{"compound": "SnGeTeSe", "system": "sheet", "method": "r2SCAN meta-GGA", "remark": "doubtful: it includes the strain energy of another functional's geometry", "mixing energy relative to isostructural SnGeSe2 and SnGeTe2 sheets [meV/atom]": 10.56}